Calculations on a SnAl$_{3}$Y$_{2}$Si(010) slab [Cm] (film 10.3 angstroms in thickness) with r2SCAN meta-GGA (remark: doubtful: it includes the strain energy of another functional's geometry) yield a surface energy of 1.12 J/m2.